DFT results

Task: estimate the r2SCAN meta-GGA result for Os diffusion by exchange with a vacancy in zirconium mononitride (Fm-3m) (on the Zr sublattice, in a pair with one Zr vacancy) (remark: a structure wasn't relaxed in its final electronic state).
Answer: QTAIM charge of Os in the ground-state configuration 0.86 e, local magnetic moment on Os in the most stable configuration 0 μB, relaxation volume Ω_rel of the lowest-energy state -7.4 Å^3 and shortest Os-N distance in the lowest-energy state 2.20 Å